Calculated properties

Within PBEsol + Boltzmann transport with a constant mean free path, Ca1 Hg1 Pb1 (P6$_3$/mmc, no. 194) (r2SCAN-optimized geometry) (remark: the same calculation in r2SCAN missed its lab check) is found to have a normal Hall coefficient at 295 K (low field along a, negative for n-type conduction) of -1.50 ×10⁻¹⁰ m³/C, a low-field ordinary Hall coefficient R$_H$ at 295 K for B ∥ c of -5.41 ×10⁻¹⁰ m³/C and an orientationally averaged weak-field ordinary Hall coefficient at 295 K of -2.80 ×10⁻¹⁰ m³/C.